At the rev-vdW-DF2 on r²SCAN+rVV10 geometries level, atomic neon (one atom) on freestanding 1L 1H-WSe₂ with one vacancy in the top Se sublayer (remark: r2SCAN+rVV10 missed its lab check on the few such cases measured; bonds of the sheet break open; new bonds form within the sheet; partly strain, at r2SCAN+rVV10's lattice constant) shows a permeation transition-state energy relative to the gas phase of 6.93 eV, a permeation barrier measured from the upper-side physisorbed state of 6.99 eV and an activation energy E_a from the in-pore minimum to the highest point of the crossing path of 4.09 eV.

According to LAK on r²SCAN geometries, an O atom (bonded to 2 In and 2 Zn at 2.05 to 2.18 Å) in amorphous indium zinc oxide with an atomic In:Zn ratio of 5:1 (pristine, quenched model 6) (remark: such values missed their lab check; a learned potential made the glass) has a C_Q(¹⁷O) of -1.48 MHz.

At the HSE06 on r²SCAN geometries level, an H atom (neighbours In at 1.85 Å (which has 5 O), In at 1.92 Å (5 O); nearest O at 2.82 and 2.83 Å) at an O vacancy holding one H (charge -1; as H on metal; the missing O was bonded to 2 In and 1 Ga; nearest metals In at 1.9 Å, In at 2.0 Å, Ga at 2.8 Å, In at 3.4 Å and In at 3.4 Å) in amorphous indium gallium oxide with an atomic In:Ga ratio of 2:1 (remark: such values missed their lab check, which had only other elements; a learned potential made the glass; it may ionize in a larger cell; metals trap two of the electrons, and in HSE06 such forms are almost never as stable as charge +1; includes a lasting rearrangement of the glass) shows a ²H quadrupole coupling constant C_Q of 0.069 MHz and an asymmetry parameter η of the electric field gradient tensor of 0.12.

According to LDA on r²SCAN+rVV10 geometries, a polar Pca2_1 Hf₀.₅Zr₀.₅O₂(001) slab between the (110) faces of two tungsten electrodes shorted together (8 cation planes thick, ordered alloy, bcc W strained to fit the film, abrupt single-domain model, polarization counted from cubic fluorite, with Sr in place of all the outermost cations and 1 O removed for each outermost cation at its top interface, polarized away from the top interface) (remark: not checked against measurements) has an out-of-plane electric field in the film (negative when opposite to the polarization) of 5.5 MV/cm.